Relaxed structures from a DFT study of interstitial Cu at the As core of the 90° Shockley partial in AlAs (F-43m)

They can include metastable forms and reference structures, such as a clean host or a free molecule. Learned potentials proposed many of the starting structures, and made any amorphous part.

The defect in the dipole's cell (Al288As288Cu, charge -1), relaxed in r2SCAN:
577
Lattice="19.6482 -19.728 0.0167 22.0094 19.728 -0.0284 0 0 16.0645" pbc="T T T"
As 20.449 -16.853 0.032
Al 22.745 -16.023 0.027
As 15.689 -13.555 0.025
As 22.641 -13.56 0.014
Al 18.016 -12.731 0.021
As 10.994 -10.262 0.029
As 17.983 -10.267 0.014
Al 13.33 -9.421 0.009
Al 20.307 -9.447 0.009
As 20.341 -6.985 0.006
Al 22.662 -6.159 -0.001
Al 29.545 -6.221 0.008
Al 8.611 -6.12 0.025
Al 15.718 -6.143 0.004
As 29.612 -3.757 -0.003
As 36.282 -3.789 -0.002
As 8.52 -3.666 0.026
As 15.849 -3.687 -0.002
Al 3.819 -2.867 0.027
Al 18.208 -2.864 0.002
As 18.575 -0.421 -0.004
As 38.292 -0.431 -0.012
Al 7.936 0.402 0.047
As 35.492 2.83 0.027
As 21.201 2.882 -0.008
Al 37.814 3.707 0.008
Al 16.695 3.767 -0.005
As 30.662 6.112 0.026
As 16.756 6.21 -0.003
As 23.635 6.175 -0.003
Al 19.052 7.013 -0.004
Al 25.961 6.99 0.007
Al 33 6.977 0.011
As 19.064 9.465 0.002
As 26 9.453 0.002
Al 14.46 10.223 0.013
Al 21.366 10.286 -0.001
Al 28.324 10.284 0.014
As 14.432 12.665 0.046
As 21.322 12.742 0.002
As 28.3 12.747 -0.001
Al 16.721 13.494 -0.004
Al 23.63 13.565 -0.001
As 23.519 16.022 -0.002
Al 18.89 16.83 -0.004
As 3.468 -0.419 0.097
Al 1.139 0.419 0.055
Al 30.648 3.622 0.056
Al 31.934 -3.026 0.174
Al 13.981 0.619 0.252
As 32.501 -0.618 0.669
Al 11.658 0.607 1.363
As 34.765 -0.611 1.796
As 12.26 -3.573 1.864
As 28.823 -0.478 1.881
Al 24.376 0.424 1.931
As 10.977 2.932 1.923
As 16.99 -16.843 2.037
Al 19.301 -16.016 2.037
As 19.181 -13.557 2.026
As 26.07 -13.527 1.994
Al 14.485 -12.759 2.03
Al 21.493 -12.736 2.021
As 14.48 -10.275 2.021
As 21.455 -10.276 2.014
As 28.339 -10.281 1.994
Al 30.655 -9.528 2.002
Al 9.831 -9.393 2.039
Al 16.817 -9.444 2.023
Al 23.763 -9.448 2.011
As 30.643 -7.098 2.003
As 16.856 -6.975 2.024
As 23.789 -6.991 2.005
As 9.843 -6.903 2.029
Al 19.195 -6.156 2.015
Al 26.1 -6.185 1.998
Al 12.194 -6.055 1.959
As 5.035 -3.673 2.043
As 19.329 -3.693 2.017
As 26.194 -3.724 1.985
Al 35.151 -3.043 2.023
Al 21.67 -2.858 1.999
Al 28.506 -2.94 1.993
Al 14.704 -2.811 1.989
As 22.021 -0.407 1.983
Al 17.547 0.417 2.035
Al 39.333 0.429 2.013
As 4.236 2.868 2.014
As 17.775 2.878 2.005
As 24.702 2.876 1.984
Al 34.205 3.578 2.021
Al 20.078 3.713 2.008
Al 27.072 3.669 1.99
Al 6.498 3.754 1.971
Al 13.243 3.796 1.97
As 27.147 6.144 2.002
As 34.155 6.083 2.009
As 13.302 6.23 2.001
As 20.178 6.174 2.009
Al 8.72 7.008 1.957
Al 15.608 6.996 2.009
Al 22.488 7.002 2.009
Al 29.487 6.966 2.037
As 15.612 9.438 2.022
As 22.521 9.464 2.012
As 29.518 9.451 2.017
Al 17.905 10.264 2.015
Al 24.837 10.289 2.013
As 17.861 12.717 2.023
As 24.81 12.752 2.012
Al 20.152 13.551 2.012
Al 27.13 13.593 2.014
As 20.036 16.008 2.011
Al 22.324 16.848 2.004
As 22.004 19.304 2.012
Al 32.936 -6.317 2.097
Al 7.36 -2.792 2.071
As 15.274 -0.418 2.066
Al 4.658 0.422 2.08
As 31.769 2.784 2.102
As 32.897 -3.889 2.207
As 7.037 -0.344 2.192
Al 31.068 0.399 2.351
As 11.8 -0.387 3.679
Al 11.205 -2.757 3.934
Al 27.721 0.384 3.874
As 20.45 -16.854 4.044
Al 22.75 -16.027 4.04
As 15.684 -13.567 4.032
As 22.633 -13.57 4.03
Al 18.01 -12.741 4.031
Al 24.932 -12.745 4.019
As 10.997 -10.27 4.037
As 17.982 -10.277 4.025
As 24.885 -10.294 4.016
Al 20.305 -9.455 4.021
Al 27.189 -9.497 4.005
Al 13.323 -9.395 4.019
As 27.182 -7.058 4.007
As 20.341 -6.994 4.016
As 13.34 -6.906 3.998
Al 29.499 -6.34 4.009
Al 22.658 -6.162 4.01
Al 15.701 -6.118 4.03
Al 8.686 -6.005 4.04
As 29.495 -3.925 3.982
As 15.804 -3.652 4.038
As 22.782 -3.703 4.002
As 8.719 -3.492 4.048
Al 3.791 -2.874 4.04
Al 25.103 -2.881 3.992
Al 18.188 -2.847 4.022
As 3.444 -0.422 4.036
As 25.404 -0.425 3.969
As 38.121 -0.422 3.956
Al 1.118 0.417 4.034
Al 14.096 0.395 4.04
Al 20.927 0.423 4.027
Al 35.737 0.402 3.966
As 28.226 2.822 4.011
As 14.332 2.867 3.965
As 21.22 2.878 4.01
As 35.461 2.856 4.013
As 7.573 3.01 4.004
Al 16.629 3.695 4.006
Al 23.553 3.703 4.003
Al 37.8 3.694 4.005
Al 9.874 3.781 3.954
As 9.864 6.225 3.959
As 16.725 6.155 4.017
As 23.653 6.17 4.009
Al 12.161 7.014 4.004
Al 19.025 6.986 4.017
Al 25.982 6.992 4.008
Al 33.001 6.968 4.019
As 12.152 9.447 4.009
As 19.048 9.444 4.025
As 26.026 9.466 4.015
Al 14.462 10.217 4.039
Al 21.351 10.276 4.02
Al 28.353 10.32 4.018
As 21.308 12.735 4.023
As 28.363 12.805 4.015
Al 16.708 13.517 4.039
Al 23.615 13.56 4.017
As 23.495 16.017 4.015
Al 18.865 16.85 4.01
As 36.261 -3.757 4.073
As 18.583 -0.405 4.079
Al 30.631 3.622 4.103
As 30.657 6.111 4.059
As 14.438 12.648 4.078
Al 31.715 -3.037 4.192
Al 8.057 0.613 4.282
As 31.213 -0.62 4.594
Al 10.377 0.605 5.39
As 28.898 -0.642 5.741
As 10.99 2.937 5.941
As 16.962 -16.854 6.046
Al 19.28 -16.031 6.048
As 19.164 -13.569 6.044
As 26.066 -13.53 6.04
Al 14.527 -12.716 6.038
Al 21.479 -12.748 6.038
As 21.441 -10.288 6.032
As 28.337 -10.285 6.013
As 14.498 -10.246 6.024
Al 23.748 -9.463 6.021
Al 30.647 -9.507 6.033
Al 9.837 -9.399 6.042
Al 16.833 -9.435 6.032
As 30.628 -7.076 6.04
As 16.87 -6.974 6.024
As 23.765 -7.009 6.02
As 9.843 -6.909 6.045
Al 19.205 -6.157 6.025
Al 26.076 -6.217 6.015
Al 12.193 -6.057 6.027
As 26.145 -3.765 6.005
As 5.012 -3.704 6.036
As 19.34 -3.7 6.018
As 12.252 -3.571 6.028
Al 28.465 -3.06 5.99
Al 21.68 -2.865 6.017
Al 7.324 -2.809 6.038
As 34.823 -0.457 6.024
As 22.046 -0.418 6.024
Al 24.374 0.42 6.015
Al 39.26 0.41 6.004
As 4.224 2.872 6.037
As 17.753 2.871 6.018
As 24.697 2.875 6.016
Al 13.276 3.731 5.982
Al 20.07 3.698 6.014
Al 27.061 3.664 6.014
Al 6.496 3.751 6.037
As 27.13 6.141 6.027
As 13.296 6.182 6
As 20.176 6.162 6.02
As 34.215 6.164 6.021
Al 8.72 7.001 5.978
Al 15.596 6.984 6.027
Al 22.49 6.989 6.017
Al 29.444 6.993 6.004
As 15.606 9.431 6.048
As 22.519 9.451 6.022
As 29.516 9.464 6.037
Al 17.898 10.267 6.033
Al 24.835 10.275 6.021
As 17.855 12.721 6.049
As 24.801 12.736 6.02
Al 20.143 13.566 6.028
Al 27.119 13.57 6.017
As 20.022 16.027 6.027
Al 22.313 16.859 6.02
As 21.984 19.317 6.007
Al 32.922 -6.274 6.09
Al 35.086 -2.919 6.068
Al 14.667 -2.789 6.065
As 6.758 -0.412 6.111
Al 4.485 0.411 6.076
Al 17.383 0.423 6.072
As 31.972 2.842 6.081
Al 34.293 3.694 6.052
As 32.866 -3.844 6.156
As 14.997 -0.344 6.187
Al 32.556 0.428 6.321
As 10.229 -0.406 7.687
Al 10.84 -2.784 7.942
Al 28.053 0.331 7.902
As 22.631 -13.57 8.046
Al 24.92 -12.714 8.034
As 17.978 -10.271 8.046
As 24.882 -10.271 8.032
Al 20.303 -9.451 8.041
Al 27.192 -9.485 8.022
Al 13.335 -9.419 8.034
As 20.337 -6.988 8.039
As 27.185 -7.045 8.027
As 13.37 -6.949 8.014
Al 29.489 -6.277 8.045
Al 22.658 -6.162 8.032
Al 15.721 -6.143 8.035
As 29.514 -3.854 8.035
As 15.853 -3.688 8.029
As 22.79 -3.699 8.027
Al 18.214 -2.865 8.031
Al 25.114 -2.859 8.015
As 18.587 -0.423 8.024
As 25.587 -0.424 7.957
As 38.194 -0.42 8.04
Al 20.908 0.422 8.011
As 28.278 2.808 7.996
As 35.486 2.826 8.042
As 7.637 2.877 8.017
As 21.209 2.876 8.024
As 14.413 3.017 8.016
Al 23.543 3.705 8.021
Al 37.801 3.691 8.039
Al 9.891 3.768 7.955
Al 16.695 3.766 8.029
As 30.667 6.108 8.024
As 9.86 6.21 7.982
As 16.757 6.208 8.035
As 23.643 6.167 8.029
Al 12.165 6.988 8.008
Al 19.052 7.014 8.029
Al 25.971 6.981 8.035
Al 33.017 6.991 8.013
As 12.156 9.426 8.015
As 26.003 9.446 8.034
As 19.064 9.465 8.036
Al 21.365 10.29 8.029
Al 28.325 10.279 8.045
As 21.32 12.747 8.03
As 28.302 12.742 8.033
Al 16.689 13.551 8.05
Al 23.626 13.569 8.027
As 23.514 16.026 8.021
Al 18.848 16.853 8.037
As 20.438 -16.858 8.057
Al 22.735 -16.031 8.055
As 15.68 -13.564 8.054
Al 18.009 -12.735 8.055
As 10.996 -10.254 8.06
Al 8.612 -6.123 8.055
As 8.521 -3.668 8.058
As 36.226 -3.725 8.083
Al 3.814 -2.865 8.052
Al 31.761 -2.944 8.149
As 31.43 -0.566 8.134
As 3.448 -0.418 8.115
Al 35.819 0.34 8.143
Al 1.111 0.412 8.061
Al 7.938 0.402 8.077
Al 30.669 3.545 8.054
Al 14.451 10.245 8.052
As 14.413 12.69 8.088
Al 13.981 0.62 8.284
Al 11.658 0.609 9.395
As 12.261 -3.574 9.896
As 26.071 -13.528 10.026
As 21.448 -10.282 10.048
As 28.342 -10.279 10.026
Al 23.755 -9.457 10.045
Al 30.659 -9.516 10.037
As 30.645 -7.087 10.036
As 23.774 -7.002 10.041
Al 19.195 -6.158 10.048
Al 26.083 -6.2 10.034
Al 12.196 -6.056 9.991
As 26.163 -3.744 10.03
Al 28.469 -2.958 10.033
Al 21.671 -2.86 10.032
Al 14.705 -2.813 10.02
As 22.023 -0.41 10.018
Al 24.385 0.41 9.954
Al 39.338 0.416 10.03
As 4.234 2.867 10.042
As 10.977 2.934 9.956
As 17.776 2.875 10.036
As 24.714 2.867 10.018
Al 27.091 3.645 10.016
Al 20.079 3.709 10.035
Al 6.497 3.753 10.002
Al 13.242 3.799 10.002
As 27.152 6.126 10.033
As 34.136 6.07 10.049
As 13.301 6.234 10.034
As 20.182 6.17 10.037
Al 8.721 7.011 9.99
Al 15.606 7.003 10.041
Al 22.49 7.001 10.035
As 22.522 9.463 10.038
Al 17.902 10.275 10.042
Al 24.837 10.291 10.039
As 17.858 12.726 10.044
As 24.81 12.754 10.038
Al 20.148 13.559 10.038
Al 27.13 13.594 10.042
As 20.034 16.012 10.03
Al 22.321 16.848 10.028
As 22.012 19.303 10.031
As 16.986 -16.851 10.067
Al 19.293 -16.022 10.066
As 19.178 -13.561 10.058
Al 14.511 -12.752 10.067
Al 21.488 -12.741 10.053
As 14.474 -10.274 10.055
Al 9.836 -9.391 10.071
Al 16.819 -9.446 10.056
As 16.855 -6.976 10.057
As 9.844 -6.902 10.062
Al 32.912 -6.207 10.109
As 5.034 -3.671 10.068
As 19.329 -3.695 10.05
Al 7.359 -2.791 10.1
Al 35.107 -2.805 10.092
As 28.776 -0.508 10.052
As 15.275 -0.419 10.095
As 34.585 -0.428 10.088
Al 4.652 0.422 10.098
Al 17.549 0.414 10.061
As 31.863 2.678 10.123
Al 34.28 3.535 10.071
Cu 31.588 5.108 10.102
Al 29.474 6.972 10.071
As 15.609 9.447 10.052
As 29.525 9.45 10.053
As 32.865 -3.759 10.173
As 7.033 -0.343 10.219
Al 31.158 0.221 10.352
As 11.8 -0.387 11.71
Al 35.918 0.369 11.915
Al 24.934 -12.745 12.05
As 24.887 -10.294 12.048
Al 27.192 -9.497 12.037
As 27.184 -7.06 12.041
As 13.339 -6.907 12.032
Al 29.501 -6.341 12.043
Al 22.655 -6.164 12.047
As 29.494 -3.928 12.022
As 22.774 -3.706 12.044
Al 25.093 -2.888 12.036
Al 11.205 -2.757 11.965
As 25.36 -0.429 12.026
Al 27.661 0.388 11.969
As 14.332 2.867 11.995
As 21.219 2.879 12.039
As 7.572 3.012 12.036
Al 16.629 3.694 12.034
Al 23.551 3.706 12.025
Al 37.819 3.701 12.047
Al 9.873 3.785 11.986
As 9.865 6.23 11.992
As 16.725 6.154 12.044
As 23.654 6.173 12.036
Al 12.163 7.02 12.037
Al 19.027 6.983 12.042
Al 25.981 6.999 12.032
As 19.051 9.44 12.044
As 12.155 9.455 12.042
As 26.024 9.471 12.041
Al 21.353 10.275 12.046
As 21.313 12.733 12.044
As 28.362 12.807 12.044
Al 23.617 13.56 12.044
As 23.5 16.016 12.038
Al 18.888 16.853 12.042
As 20.449 -16.854 12.073
Al 22.75 -16.028 12.071
As 15.691 -13.561 12.072
As 22.635 -13.57 12.061
Al 18.018 -12.734 12.064
As 10.995 -10.264 12.075
As 17.984 -10.272 12.06
Al 20.306 -9.453 12.056
Al 13.324 -9.394 12.059
As 20.339 -6.993 12.053
Al 15.7 -6.118 12.063
Al 8.685 -6.004 12.073
As 15.802 -3.653 12.07
As 36.274 -3.737 12.055
As 8.717 -3.491 12.079
Al 3.794 -2.873 12.068
Al 18.185 -2.848 12.054
As 3.457 -0.421 12.062
As 18.576 -0.406 12.11
As 38.268 -0.418 12.051
Al 1.135 0.419 12.051
Al 14.097 0.395 12.07
Al 20.916 0.424 12.052
As 28.228 2.819 12.056
As 35.51 2.839 12.08
As 30.65 6.094 12.149
Al 33.012 6.981 12.09
Al 14.459 10.247 12.056
Al 28.35 10.322 12.051
As 14.432 12.688 12.073
Al 16.71 13.542 12.053
Al 31.716 -3.045 12.224
Al 30.655 3.532 12.162
Al 8.054 0.613 12.311
As 31.233 -0.629 12.767
Al 10.375 0.604 13.419
As 28.918 -0.623 13.8
As 28.344 -10.278 14.046
Al 26.09 -6.213 14.05
As 26.166 -3.761 14.045
Al 28.483 -3.04 14.017
As 34.908 -0.459 13.974
Al 24.323 0.44 14.039
Al 39.383 0.428 14.043
As 10.989 2.936 13.972
As 17.751 2.872 14.048
As 24.687 2.888 14.044
Al 13.276 3.729 14.013
Al 20.067 3.699 14.042
Al 27.046 3.696 14.036
As 13.297 6.181 14.03
As 20.175 6.163 14.049
Al 8.723 7.006 14.012
Al 22.488 6.992 14.045
As 17.868 12.706 14.049
Al 27.118 13.572 14.048
As 16.984 -16.847 14.09
Al 19.296 -16.022 14.085
As 19.176 -13.56 14.076
As 26.07 -13.526 14.073
Al 14.527 -12.717 14.078
Al 21.489 -12.742 14.07
As 21.449 -10.282 14.065
As 14.497 -10.247 14.061
Al 23.757 -9.457 14.054
Al 30.654 -9.501 14.068
Al 9.835 -9.396 14.085
Al 16.832 -9.435 14.067
As 30.648 -7.065 14.072
As 16.867 -6.974 14.058
As 23.777 -7.002 14.055
As 9.841 -6.906 14.078
Al 32.949 -6.281 14.113
Al 19.202 -6.157 14.059
Al 12.191 -6.056 14.061
As 5.011 -3.702 14.067
As 19.332 -3.7 14.054
As 12.25 -3.57 14.06
Al 21.669 -2.865 14.052
Al 35.149 -2.925 14.063
Al 7.323 -2.808 14.07
Al 14.664 -2.79 14.097
As 6.758 -0.41 14.143
As 22.012 -0.415 14.062
Al 4.485 0.412 14.11
Al 17.378 0.425 14.103
As 4.224 2.874 14.069
Al 34.318 3.685 14.082
Al 6.497 3.753 14.069
As 27.12 6.164 14.054
As 34.213 6.157 14.076
Al 15.595 6.987 14.051
Al 29.437 7 14.14
As 15.605 9.436 14.061
As 22.518 9.453 14.052
As 29.513 9.468 14.064
Al 17.904 10.256 14.053
Al 24.834 10.277 14.052
As 24.8 12.738 14.05
Al 20.156 13.554 14.056
As 20.049 16.011 14.05
Al 22.336 16.853 14.053
As 22.068 19.315 14.056
As 32.923 -3.845 14.17
As 14.994 -0.344 14.219
As 31.983 2.815 14.179
Al 32.669 0.423 14.446
As 10.227 -0.404 15.719
Al 27.93 0.41 15.9
As 13.367 -6.95 16.047
Al 25.116 -2.865 16.042
Al 10.839 -2.782 15.975
As 25.542 -0.416 15.97
Al 35.98 0.384 15.972
As 28.251 2.855 16.018
As 14.413 3.016 16.047
Al 9.891 3.766 15.987
As 9.86 6.208 16.015
Al 12.166 6.982 16.039
As 12.159 9.42 16.046
Al 24.93 -12.7 16.067
As 24.902 -10.251 16.064
Al 27.214 -9.457 16.054
As 27.232 -7.004 16.059
As 22.79 -3.695 16.059
Al 20.891 0.43 16.05
As 7.635 2.877 16.05
Al 23.533 3.714 16.052
